First-principles data

When a Zn atom (bonded to 5 O; 3.50 Å from the defect) at an O vacancy holding two H (charge 0; as two H on metals; the missing O was bonded to 1 In, 1 Ga and 2 Zn; nearest metals Ga at 1.8 Å, Zn at 1.8 Å, Zn at 2.5 Å, In at 2.9 Å and Zn at 3.5 Å) in a-InGaZnO (In:Ga:Zn = 1:3:6) is calculated with HSE06 on r2SCAN geometries (remark: such values missed their lab check; a learned potential made the glass; includes a lasting rearrangement of the glass), the ⁶⁷Zn C_Q is 13.7 MHz. We ran HSE on the point defect Ptᵢ in α-aluminum oxide [R3̄c] (remark: this charge state isn't settled) and found that its d_min(Pt–O), q = +4 is 1.96 Å, its d_min(Pt–O), q = +3 is 1.99 Å, its d_min(Pt–O), q = +2 is 1.99 Å, its d_min(Pt–O), q = +1 is 2.02 Å, its d_min(Pt–O), q = 0 is 1.95 Å and its d_min(Pt–Al), q = -2 is 2.23 Å. We ran rev-vdW-DF2 on the band of the bend of GeH bonded to Ge and two Si (2 modes per cell) at the reacting site after the step NH3(g) → NH2* + H* (at the two atoms of one dimer (bare Ge and bare Ge)) on Si(001)-(2×1) slab with the remaining surface sites passivated by hydrogen (lateral cell size 2.4 nm²) (remark: not checked against measurements; the product may have lower forms) and found that its I_IR per cell (E ⊥ surface) is 19 km/mol. When the gas-phase reaction WO2I → WOI + O is calculated with rev-vdW-DF2//PBE0-D3(BJ) (remark: not checked against measurements), the enthalpy change for the reaction at 298 K is 745.1 kJ/mol. We ran HSE06 on r2SCAN geometries on a Ga atom (bonded to 4 O; 3.69 Å from the defect) at interstitial H (charge +1; as a hydroxyl; nearest metals Zn at 2.2 Å, Zn at 2.4 Å, Ga at 2.4 Å, Zn at 2.5 Å and Zn at 2.5 Å) in a-InGaZnO (In:Ga:Zn = 1:3:2) (remark: such values missed their lab check; a learned potential made the glass) and found that its C_Q(⁷¹Ga) is 16.7 MHz. When an O atom (neighbours Zn at 1.92 Å (which has 4 O), Ga at 1.99 Å (5 O), In at 2.05 Å (4 O), Zn at 2.14 Å (5 O); 1.76 Å from the defect) at an O vacancy (charge +2; the missing O was bonded to 2 In and 2 Zn; nearest metals Zn at 1.6 Å, Zn at 1.9 Å, In at 2.5 Å, In at 2.6 Å and Ga at 3.0 Å) in amorphous phase of InGaZnO₄ (270 K/ps quench) (convolved with a 1 eV broadening function, energies calibrated on the observed peak of ZnO) is calculated with LAK with a full core hole on r2SCAN geometries (remark: such values missed their lab check; a learned potential made the glass; includes a lasting rearrangement of the glass), the O K-edge onset energy (σ = 0.25 Mb) is 531.68 eV, the O K-edge absorption centroid position in the 528–548 eV window is 538.80 eV, the O K-edge XAS peak position (1st of 4 peaks) is 533.4 eV, the photon energy of O K-edge absorption peak 2 of 4 is 540.2 eV, the photon energy at the 3rd of 4 O K-edge absorption maxima is 542.4 eV and the oxygen K-edge absorption peak energy (4th of 4 peaks) is 547.2 eV. When the Nb–Ru pair (neutral atoms, isolated) (lowest-energy state found, separate α and β spatial orbitals) is calculated with scalar-relativistic MP2 (remark: less sure, as one determinant describes the pair poorly; unlike r2SCAN's), the number of unpaired electrons (n_α − n_β) at r = 2 Å is 3. We ran PBEsol on r2SCAN+rVV10 geometries on substitutional niobium at the Hf site in the 180° polarization domain wall lying on (100) in Pca2_1 HfO₂ (tetragonal mode preserved across the wall, polar layers in registry, charge state +1, defect at (0, 0, 0) in the nonpolar parent cell, one defect per 51 Å² of wall) (remark: not checked against measurements; uncorrected for its images' field, which can attract the wall) and found that its energy difference between the two domains (absolute value) is 0.003 eV. When a surface Mo atom (bonded to 10 Mo, and to C of the adsorbate; level with the adsorbate-free surface's top heavy atom; one of 5 alike) beside reacted GaMe3 (split into CH3Ga (on Mo) and 2 × CH3 (on Mo)) on clean Mo(110) (θ = 0.89 nm⁻²) is calculated with PBEsol ΔSCF on r2SCAN+rVV10 geometries (remark: its lab check passed, but had no case like this; other products may be lower), the molybdenum 3d5/2 electron binding energy below the Fermi level after calibration against a single experimental peak is 227.73 eV and the binding energy offset of the molybdenum 3d5/2 photoemission peak from the substrate's own peak is -0.16 eV. When MoOCl4 adsorbed on a full inhibitor layer of butylphosphonic acid (bound by BuPO3H2 + OH* → PC4H10O3* + H2O; 3.4 per nm²), less one molecule per cell, on amorphous SiO₂ film surface with an areal OH density of 4.1/nm² (lateral cell area: 1.45 nm²) is calculated with r2SCAN+rVV10 (remark: one patch of a glass that a learned potential made; the slab has a lower form), the minimum Cl(molecule)–H(surface) distance is 2.21 Å, the shortest Mo–O distance between the molecule and an inhibitor (Mo in the molecule, O in the inhibitor) is 2.17 Å, the height of the precursor Mo atom above the topmost heavy atom of the undisturbed layer is -2.9 Å and the Bader net charge of the adsorbate is -0.09 e. We ran DD-PBE0 on F-doped amorphous In-Zn-O (one F_O, In:Zn = 1:2) (O site, d(O–In) = 2.11, 2.13, 2.26, 2.32 Å in the pristine structure) (remark: a learned potential made the glass; not checked against measurements; one site in one model; the ion has left its site, so it's more like an interstitial near a neutral vacancy; includes a lasting rearrangement of the glass) and found that its transition level (+/-) below E_c is -0.41 eV. When the reaction Hf* + 4 F* + 2 CH4(g) → HfF2(CH3)2(g) + 2 HF(g) at the added Hf atom (originally bonded to 6 F) on HfF₄(100) with a single HfF₄ unit added (lateral cell area of 1.52 nm²) is calculated with rev-vdW-DF2//r2SCAN+rVV10 (remark: r2SCAN+rVV10 missed its lab check on which materials etch), the energy of the overall reaction per atom removed is 5.96 eV.